Calculated properties

InAl4N2As3 (R3m) (on the lattice of InGa4N2As3) was studied in DFT-HSE06, where its density of states within about 0.2 eV of the Fermi energy equals 0.059 states/eV per atom. Experiment gives UBi2 (P4/nmm) an ordered moment of 2.1 μB (Cu2Sb type, for U, neutron diffraction). Within rVV10, UBi2 (uranium dibismuthide) (P4/nmm) (remark: not the ground state) is found to have a density of states within about 0.2 eV of the Fermi energy of 2.178 states/eV per atom, a DOS spin polarization near EF of 76.54 % and a largest local magnetic moment (spin contribution) of 2.196 μ_B. Within MS1, Ce4Pt3AuIn2 (Amm2) is found to have a density of states within about 0.2 eV of the Fermi energy of 1.474 states/eV per atom. rutile CrO2 (P42/mnm) was studied in BEEF-vdW (remark: not the ground state), where its density of states within about 0.2 eV of the Fermi energy equals 0.606 states/eV per atom and its largest local magnetic moment (spin contribution) equals 1.868 μ_B. As2S2Te (I4/mmm) (cell parameters taken from Sb2S2Te) was studied in DFT (LDA), where its density of states within about 0.2 eV of the Fermi energy equals 0.474 states/eV per atom. Ti2Ag3Al3 (Pmmm) was studied in DFT-r2SCAN, where its density of states within about 0.2 eV of the Fermi energy equals 0.689 states/eV per atom. Ga2GeTe4 (I-4m2) (cell parameters taken from Sc2GeTe4) was studied in DFT-r2SCAN, where its density of states within about 0.2 eV of the Fermi energy equals 0.579 states/eV per atom. Within DFT-HSE06, V2MoSi2 (P4/mbm) (on the lattice of Ta2MoSi2) is found to have a density of states within about 0.2 eV of the Fermi energy of 0.565 states/eV per atom, an isotropic shear modulus μ (Hill approximation) of 88.05 GPa, a modulus of elasticity (Hill average) of 213.2 GPa, a c11 of 285.3 GPa, a c12 of 101.9 GPa and a c13 of 53.08 GPa. Ag2Al (Pmmn) (-1.5% equibiaxial strain in (001), other strain components zero) was studied in MS2, where its density of states within about 0.2 eV of the Fermi energy equals 0.308 states/eV per atom. Within DFT-r2SCAN, Ta2SnSe4 (Imm2) is found to have a density of states within about 0.2 eV of the Fermi energy of 0.367 states/eV per atom. Pb4PBiS (I4mm) (at a pressure of 1 GPa) was studied in DFT-r2SCAN (remark: doubtful), where its density of states within about 0.2 eV of the Fermi energy equals 0.113 states/eV per atom. Cr3C2 (chrome carbide) (Cmcm) (+2.4% uniaxial strain parallel to [010]) was studied in DFT-PBEsol, where its density of states within about 0.2 eV of the Fermi energy equals 0.692 states/eV per atom, its energy difference ΔE with respect to the unstrained lattice equals 6.119 meV atom⁻¹ and its uniaxial tensile stress (negative in compression) equals 9.643 GPa. Co6PtPd (Fm-3m) was studied in v2-sregTM, where its density of states within about 0.2 eV of the Fermi energy equals 0.923 states/eV per atom, its DOS spin polarization near EF equals -71.47 % and its largest local magnetic moment (spin contribution) equals 1.841 μ_B. Ba2CoPO6 (Fm-3m) was studied in DFT-r2SCAN (remark: doubtful: the run may have ended in a false, metastable or unconverged electronic or spin state), where its density of states within about 0.2 eV of the Fermi energy equals 0.450 states/eV per atom. Sc4BiSe3 (Pmmm) was studied in optB88-vdW, where its density of states within about 0.2 eV of the Fermi energy equals 0.608 states/eV per atom. Within DFT-HSE06, MnFe2MgN (P4/mmm) is found to have a density of states within about 0.2 eV of the Fermi energy of 0.226 states/eV per atom, a DOS spin polarization near EF of -72.74 % and a largest local magnetic moment (spin contribution) of 3.133 μ_B. Cd4Sb2Te (I4/mmm) was studied in PBEsol+D3(BJ), where its density of states within about 0.2 eV of the Fermi energy equals 0.602 states/eV per atom. Nb7Cr (I4/mmm) was studied in DFT-HSE06, where its density of states within about 0.2 eV of the Fermi energy equals 1.079 states/eV per atom. Within r²SCAN+rVV10, V4C2AsSe (P-6m2) is found to have a density of states within about 0.2 eV of the Fermi energy of 0.641 states/eV per atom. Ni2RuAl4 (R3m) was studied in DFT (LDA) (remark: doubtful: the average over energy may be far from the value at the Fermi level itself, and can even change the other way), where its density of states within about 0.2 eV of the Fermi energy equals 0.685 states/eV per atom. Within DFT-PBEsol, HfZrZn2Ga4 (I4/mmm) (under biaxial strain of -0.5% in the (110) plane) is found to have a density of states within about 0.2 eV of the Fermi energy of 0.259 states/eV per atom, an energy difference ΔE with respect to the unstrained lattice of 0.697 meV atom⁻¹ and a half-trace of the in-plane stress tensor (compression negative) of -1.267 GPa. Fe4Ni3 (I4/mmm) (-3.6% uniaxial strain parallel to [001]) was studied in DFT-r2SCAN, where its density of states within about 0.2 eV of the Fermi energy equals 0.852 states/eV per atom, its largest local magnetic moment (spin contribution) equals 2.870 μ_B, its energy difference ΔE with respect to the unstrained lattice equals 7.977 meV atom⁻¹ and its uniaxial tensile stress (negative in compression) equals -5.444 GPa. NaCl-type indium(III) phosphide (-1.5% equibiaxial strain in (001), other strain components zero) was studied in DFT-r2SCAN, where its density of states within about 0.2 eV of the Fermi energy equals 0.486 states/eV per atom, its average electron speed at the Fermi level equals 7.078 10⁵ m/s, its energy difference ΔE with respect to the unstrained lattice equals 6.475 meV atom⁻¹ and its half-trace of the in-plane stress tensor (compression negative) equals -3.477 GPa. Within SCAN+rVV10, BaMgGa4 (P6/mmm) is found to have a density of states within about 0.2 eV of the Fermi energy of 0.456 states/eV per atom.